Simulation summary

r²SCAN+rVV10 predicts that Y₅BSe₄ (I4/m, no. 87) has a bulk elastic modulus of 82 GPa.
r²SCAN gives Pd12Cu6Sb (R-3) a bulk elastic modulus of 173 GPa.
r²SCAN+rVV10 gives TiV2O4 (C2/m) a bulk elastic modulus of 167 GPa.
r²SCAN gives TlZrTe₂ (P3̄m1, no. 164) a bulk elastic modulus of 39 GPa.
r²SCAN gives Al2RuO6 (P42/mnm) a bulk elastic modulus of 234 GPa.
r²SCAN+rVV10 gives Sr4CoNbO8 (Cmmm) a bulk elastic modulus of 146 GPa.
r²SCAN gives Pr2HoSi2 (P4/mbm) a bulk elastic modulus of 73 GPa.
r²SCAN+rVV10 gives Rb2Pb2Ge2O7 (P-3m1) a bulk elastic modulus of 45 GPa.